DFT results

According to GGA-PBEsol, HgAu$_3$LiHf (space group Cm) has a bulk modulus of 104 GPa.

According to LDA, Z-phase CrTaN has a volume of 10.7 Å³ per atom.

According to r2SCAN+rVV10, a (10$\bar{1}$0)-oriented Ga$_6$Au$_3$Sr$_2$ surface (space group P$\bar{6}$2m) (6.8 Å film) has a density of states within about 0.2 eV of the Fermi level of 0.385 states/eV per atom.

According to r2SCAN+SOC, Ga substituting for Al (site 6 of 7) in Ti4ZnAl11 (space group P4mm) (9.09% Ga) has a density of states within about 0.4 eV of the Fermi level of 0.329 states/eV per atom.

At the HSE12 level, a (001)-oriented Zn$_2$La$_4$O surface (space group I4/mmm) (7.3 Å film) shows a work function of 2.20 eV.

At the GGA-PBEsol level, a (100)-oriented RhCs$_4$O$_4$ surface (space group I4/m) (17.2 Å film) (remark: not the ground state) shows a net magnetic moment of 0.33 μB per atom.

At the PET-OMat-S (machine-learned potential) level, a Pt substitutional on Ir in IrUSi$_3$ (space group I4mm) (1 in 5) shows a substitution energy of 0.35 eV.

According to r2SCAN+SOC, TiMo5Al2 (space group R-3m) has a density of states within about 0.4 eV of the Fermi level of 1.072 states/eV per atom.

At the PET-MAD-S 1.6 (machine-learned potential) level, Cd$_2$GeSe$_4$ (space group I$\bar{4}$2m) shows a shear modulus (Hill average) of 14.75 GPa, a Young's modulus (Hill average) of 37.86 GPa, an elastic constant C11 of 44.05 GPa, an elastic constant C12 of 15.42 GPa, an elastic constant C13 of 25.86 GPa and an elastic constant C33 of 41.13 GPa.

According to r2SCAN+D3(BJ), the (010) surface of ZnBi2F8 (space group C2/m) (3.7 Å film) has an ionization potential of 7.75 eV.

According to HISS, a neutral Pd vacancy in Zn$_5$Pd (space group P$\bar{6}$2m) (36-atom cell) has a density of states within about 0.4 eV of the Fermi level of 0.213 states/eV per atom.

At the GGA-PBEsol level, WNb$_3$ (space group P4/mmm) shows a density of states within about 0.4 eV of the Fermi level of 1.079 states/eV per atom.

At the r2SCAN+D3(BJ)-ATM level, Y2Pd2Ga (space group P4/mbm) shows a density of states within about 0.4 eV of the Fermi level of 0.551 states/eV per atom.

At the PET-OMat-S (machine-learned potential) level, IrFe$_5$ (space group P4/mmm) shows an elastic constant C44 of 110.8 GPa, a Poisson's ratio (Hill average) of 0.263, a longitudinal speed of sound in a polycrystal of 4.953 km/s, a transverse speed of sound in a polycrystal of 2.810 km/s and an elastic Debye temperature of 404.4 K.

At the GGA-PBEsol level, SnCdPb$_2$Te$_4$ (space group R3m) shows a shear modulus (Hill average) of 19.39 GPa, a Young's modulus (Hill average) of 51.29 GPa, an elastic constant C11 of 74.39 GPa, an elastic constant C12 of 33.46 GPa, an elastic constant C13 of 38.20 GPa and an elastic constant C33 of 65.06 GPa.

At the SG4 level, a neutral Ag vacancy in Pd2AgSn (space group P4/mmm) (32-atom cell, from the pure elements) (remark: doubtful: it includes the strain energy of another functional's geometry) shows a formation energy of 0.85 eV.